Compound; Space group; Case; Theory; Remark; Result
titanium trialuminide; I4/mmm; cleavage fracture on (101) planes, D022 structure; r2SCAN; "this method missed its lab check; r2SCAN probably overstates the clean faces' magnetism; leaves out plastic flow and lattice trapping"; "lowest mode-I Griffith critical stress intensity KG among all crack-front directions 0.91 MPa m^0.5; Griffith K_Ic for the toughest crack-front direction 0.93 MPa m^0.5"
BN; F-43m; cleavage on the (100) plane; r2SCAN; "this method missed its lab check; may depend on the slab's thickness; leaves out plastic flow and lattice trapping"; "lowest mode-I Griffith critical stress intensity KG among all crack-front directions 2.89 MPa m^0.5; Griffith K_Ic for the toughest crack-front direction 2.91 MPa m^0.5"
aluminium nitride; P63mc; cleavage fracture on (0001) planes, wurtzite structure; r2SCAN; "this method missed its lab check; may depend on the slab's thickness; leaves out plastic flow and lattice trapping"; critical mode-I stress intensity factor from the Griffith criterion 1.44 MPa m^0.5
TiPt3; Pm-3m; cleavage fracture on (100) planes, L12 structure; r2SCAN; "this method missed its lab check; leaves out plastic flow and lattice trapping"; "lowest mode-I Griffith critical stress intensity KG among all crack-front directions 1.23 MPa m^0.5; Griffith K_Ic for the toughest crack-front direction 1.25 MPa m^0.5"
AlTi2C; P63/mmc; cleavage fracture on (11-20) planes, MAX-phase structure; r2SCAN; "this method missed its lab check; may depend on the slab's thickness; r2SCAN probably overstates the clean faces' magnetism; leaves out plastic flow and lattice trapping"; "lowest mode-I Griffith critical stress intensity KG among all crack-front directions 1.23 MPa m^0.5; Griffith K_Ic for the toughest crack-front direction 1.25 MPa m^0.5"